DFT results

| crystal | symmetry | system | theory | remark | ΔE$_{sub}$ [eV] |
|---|---|---|---|---|---|
| Ga$_{3}$AlAs$_{2}$Sb$_{2}$ | No. 6 | substitutional Pb impurity at the Ga site (PbGa) (site 3 of 3), 1 out of 12 | DFT-PBEsol | doubtful | 1.42 |